{"compound": "molybdenum (110) surface, bare before adsorption, with 7.2 × 10¹⁴ N atoms/cm² adsorbed", "system": "simulation cell with a 0.84 nm² cross-section parallel to the surface", "method": "r2SCAN+rVV10", "mean Bader charge (added N bonded to 3 Mo) [e]": -1.26, "mean N-Mo bond length (added N bonded to 3 Mo) [Å]": 1.956}
{"compound": "parallel bilayer of PtSe2 midway between AbC AbC and AbC BcA stacking", "system": "atomic planes listed from the bottom, A/B/C for anions and a/b/c for cations", "method": "r2SCAN+rVV10", "remark": "not checked against measurements", "energy relative to AbC AbC stacking [meV per unit cell]": 31.40, "interlayer spacing between the facing atomic planes [Å]": 3.175}
{"compound": "addition channel of the gas-phase WOCl4 + SiH4 reaction leading to W(SiH3)(OH)Cl4", "method": "transition-state theory with Eckart tunneling on r2SCAN-D4//ωB97X-D3(BJ)", "remark": "not checked against measurements; may be far slower at low pressure", "log10 of the rate constant in cm³ molecule⁻¹ s⁻¹ (100 °C, high-pressure limit)": -39.3, "log10 of the rate constant in cm³ molecule⁻¹ s⁻¹ (200 °C, high-pressure limit)": -34.0, "log10 of the rate constant in cm³ molecule⁻¹ s⁻¹ (300 °C, high-pressure limit)": -30.3, "log10 of the rate constant in cm³ molecule⁻¹ s⁻¹ (400 °C, high-pressure limit)": -27.7}
{"compound": "wurtzite-type Al0.75Sc0.25N doped with magnesium on 4.17% of the cation sites and oxygen on 4.17% of the anion sites", "system": "fully relaxed, single Al34Sc12Mg2N46O2 SQS", "method": "r²SCAN", "remark": "the same calculation in r2SCAN+rVV10 missed its lab check", "optical permittivity perpendicular to c": 4.73, "optical permittivity along c": 4.91}
{"compound": "added Na atom in a-WN", "system": "initially placed in the largest voids and relaxed, averaged over sites", "method": "RPBE on r2SCAN geometries", "remark": "not checked against measurements; a learned potential made the glass", "solution energy (against bulk Na) [eV]": 0.09}
{"compound": "B2 rhodium aluminide", "system": "r2SCAN-optimized geometry", "method": "r2SCAN + Boltzmann transport with a constant mean free path", "remark": "this method missed its lab check; the mean Hall coefficient's sign depends on the scattering that is assumed", "ordinary weak-field Hall coefficient at 295 K (negative if electron-like) [×10⁻¹⁰ m³/C]": -2.04}
{"compound": "an interstitial O2 molecule in amorphous In-Ga-Zn oxide (In:Ga:Zn = 2:3:1)", "system": "at a site beside a void where it rests at charge 0 as a triplet O2 molecule, with O bonded to no metal, and O bonded to no metal", "method": "HISS", "remark": "a learned potential made the glass; not checked against measurements, and a related check on crystals missed; one site in one model; includes a lasting rearrangement of the glass", "effective correlation energy U [eV]": 0.09}
{"compound": "gold (Au)", "space_group": "Fm-3m", "system": "r2SCAN-optimized geometry", "method": "r2SCAN + spin-orbit coupling + Boltzmann transport with a constant mean free path", "remark": "the same calculation in r2SCAN missed its lab check", "apparent carrier density from the size of the mean Hall coefficient at 295 K [×10²² cm⁻³]": 9.45, "Hall mobility at 295 K per nm of mean free path [cm²/(V s)]": 0.774}
{"compound": "amorphous InGaZnO4 (cooled at 270 K/ps)", "system": "O atom (bonded to 1 In and 2 Ga at 1.87 to 2.15 Å), defect-free, quenched sample 8", "method": "LAK on r2SCAN geometries", "remark": "such values missed their lab check; a learned potential made the glass", "quadrupole coupling C_Q of ¹⁷O [MHz]": 5.33}
{"compound": "bare Ir(111)", "system": "HfCl4 adsorbed, 1.02 nm² cell, gas at 10 Pa", "method": "transition-state theory on rev-vdW-DF2//r2SCAN+rVV10", "remark": "this method missed its lab check on desorption", "log10 of the equilibrium fractional coverage by the intact molecule, ignoring reactions (250 °C)": 0.0}
{"compound": "fluorinated beta-Ga2O3(010), 11.6 F/nm²", "system": "top Ga atom (originally bonded to 3 F and 2 O) carrying 2 NMe2 (the surface has 2 F fewer), simulation cell with a 1.37 nm² cross-section parallel to the surface", "method": "r2SCAN+rVV10", "remark": "a state may be metastable; the surface is metastable, as it has a lower form", "Bader charge of the Ga atom [e]": 1.88, "total Bader charge of the ligands [e]": -0.79, "outward displacement of the Ga atom [Å]": 0.17, "length of the Ga atom's shortest bond to the surface [Å]": 1.88, "number of the Ga atom's remaining bonds to the surface": 3}
{"compound": "polar orthorhombic (Pca21) Hf0.5Zr0.5O2 with Dy on 18.8% of the cation sites and compensating vacancies on 4.69% of the O sites", "system": "stress-free, one quasi-random Hf13Zr13Dy6O61 cell", "method": "r2SCAN+rVV10", "remark": "not checked against measurements; the polar phase is strongly distorted; a more distorted form of the stress-free polar phase is lower", "mean optical permittivity": 4.69}